Simulation summary

When a (100)-oriented surface of tetragonal Cu8Pd (I4/mmm) (15.3 Å film) is calculated with HISS (remark: doubtful), the density of states within about 0.2 eV of the Fermi level is 0.256 states/eV per atom.

We ran PET-OMat-S (machine-learned potential) on a neutral S monovacancy (site 1 of 5) in monoclinic ordered W0.75Mo0.25S1.25Te0.75 (Pm) (24-atom cell, from the pure elements) (remark: doubtful: it includes the strain energy of another functional's geometry) and found that its formation energy is 3.11 eV.

When a neutral Na vacancy (site 2 of 3) in Na3MoO3F3 (R3) (30-atom cell) is calculated with PBEsol, the net spin moment of the cell is 1 μB and the largest spin moment on one atom is 0.146 μB.

When a two-dimensional crystal of tetragonal FeRhSe2 (P-4m2) (1 layer) is calculated with rev-vdW-DF2, the work function is 4.06 eV.

We ran PET-MAD-S 1.6 (machine-learned potential) on hexagonal Al3Pd2RhZr3 (P-62m) (remark: doubtful: it relaxed to a cell whose proportions differ from the given one's by over 8%) and found that its shear modulus (Hill average) is 40.05 GPa, its Young's modulus (Hill average) is 109.7 GPa, its elastic constant C11 is 185.6 GPa, its elastic constant C12 is 94.59 GPa, its elastic constant C13 is 135.7 GPa and its elastic constant C33 is 165.7 GPa.

When orthorhombic ordered Ba0.5Sr0.5Cu3O4 (Immm) is calculated with r2SCAN+D4, the magnetic moment is 0.12 μB/atom.

We ran N12-SX on a (101)-oriented surface of tetragonal Br2Cl4Cs2Te (I4/mmm) (12.2 Å film) and found that its ionization potential is 6.26 eV.

When a (11-20)-oriented surface of rhombohedral ordered Mg0.4Zn0.6S0.2Se0.8 (R3m) (4.0 Å film) is calculated with PBEsol, the theoretical smallest direct gap is 2.393 eV.

When Pt3Ag5 (P4/mmm) is calculated with PBEsol, the lowest optical phonon at the zone centre (negative if imaginary) is 40.59 cm⁻¹.

When a (100)-oriented surface of tetragonal H4PdRb2 (I4/mmm) (6.0 Å film) is calculated with r2SCAN, the ionization potential is 4.58 eV.

When trigonal Cl6KRb2Rh (P-3m1) is calculated with PBEsol, the lowest optical phonon at the zone centre (negative if imaginary) is 27.99 cm⁻¹.

We ran r2SCAN on a neutral Ru monovacancy in tetragonal Co2NiRu (P4/mmm) (32-atom cell) and found that its density of states within about 0.4 eV of the Fermi level is 0.868 states/eV per atom, its spin polarisation near the Fermi level is -37.00 %, its net spin moment of the cell is 47.19 μB and its largest spin moment on one atom is 2.079 μB.

When a (100)-oriented surface of monoclinic BiMnSe3 (P2_1/m) (12.0 Å film) is calculated with LDA, the density of states within about 0.2 eV of the Fermi level is 0.463 states/eV per atom, the spin polarisation near the Fermi level is 8.33 % and the largest spin moment on one atom is 3.957 μB.

When In incorporated on the Al sublattice in rhombohedral AlBa2Zn (R3m) (1 in 7) is calculated with HSE06, the density of states within about 0.4 eV of the Fermi level is 0.866 states/eV per atom.

When a (110)-oriented surface of tetragonal AlAu2Ti (P4/mmm) (4.3 Å film) is calculated with PBEsol, the surface energy is 1.26 J/m2.

When a (11-20)-oriented surface of hexagonal AuGaN2Zr4 (P-6m2) (4.9 Å film) is calculated with r2SCAN, the mean distance to the nearest neighbour is 2.307 Å, the distance between the film's outermost nuclei is 3.730 Å and the shortest distance between two atoms is 2.070 Å.

We ran r2SCAN on tetragonal Si2TaTiV2 (P4mm) and found that its density is 7.410 g/cm³, its mean distance to the nearest neighbour is 2.540 Å, its mean distance from Ta to its 5 nearest neighbours is 2.602 Å and its mean distance from Ti to its 5 nearest neighbours is 2.602 Å.

We ran rMS-RPBEl on the (010) surface of AuAg3 (Cmcm) (9.9 Å film) (remark: doubtful: it includes the strain energy of another functional's geometry) and found that its surface energy is 0.78 J/m2.

We ran optB88-vdW on Sb incorporated on the Al sublattice in tetragonal AlPt3 (P4/mbm) (1 in 8) (remark: doubtful: it includes the strain energy of another functional's geometry) and found that its substitution energy is 2.48 eV.

When a (10-11)-oriented surface of trigonal Ag2SrTe2 (P-3m1) (10.6 Å film) is calculated with HSE06, the mean distance to the nearest neighbour is 2.910 Å, the distance between the film's outermost nuclei is 8.195 Å and the shortest distance between two atoms is 2.779 Å.

When a neutral O monovacancy (next to 1 U) in a sheet of UB2O6 (uranyl metaborate) (27-atom cell, from the pure elements) is calculated with PBEsol, the formation energy is 4.54 eV.

When a (110)-oriented surface of orthorhombic AgAuCu2 (Pmmm) (6.6 Å film) is calculated with EAM (force field), the surface energy is 1.19 J/m2.

When Al4AsP3 (Pm-3m) is calculated with rSCAN, the energy of mixing from AlAs and AlP in the Fm-3m structure is 14.39 meV/atom.

We ran PBEsol on monoclinic CsKO (C2/m) and found that its shortest distance between two atoms is 2.604 Å.

When Ta substituting for Pd in kotulskite (PdTe) (P63/mmc) (1 in 16) is calculated with HSE06 (remark: doubtful: it includes the strain energy of another functional's geometry), the substitution energy is 1.01 eV.

When a (001)-oriented surface of orthorhombic Au5Cu6Mn (Immm) (11.8 Å film) is calculated with PBEsol, the density of states within about 0.2 eV of the Fermi level is 0.419 states/eV per atom, the spin polarisation near the Fermi level is -6.37 % and the largest spin moment on one atom is 3.788 μB.

When a sheet of orthorhombic CuGeO3 (Pmma) (1 layer) is calculated with HSE06+D3(BJ) (remark: not the ground state), the ionization potential is 8.04 eV.

When monoclinic Al2SSeTe (Cc) is calculated with PBEsol, the formation energy is -0.77 eV/atom.

When tetragonal Co8Ge4Li3Zn (I4/mmm) is calculated with PET-OMat-S (machine-learned potential), the bulk modulus is 115 GPa.

When orthorhombic AlGaSc (Pnma) is calculated with PBEsol, the lowest optical phonon at the zone centre (negative if imaginary) is 80.76 cm⁻¹.

When Ta incorporated on the Ti sublattice in monoclinic Pt7Ti (C2/m) (1 in 4) is calculated with HSE06, the substitution energy is 0.47 eV.

We ran PBEsol on a (110)-oriented surface of cubic BiGaZn (F-43m) (13.9 Å film) and found that its mean distance to the nearest neighbour is 2.761 Å, its distance between the film's outermost nuclei is 12.20 Å and its shortest distance between two atoms is 2.573 Å.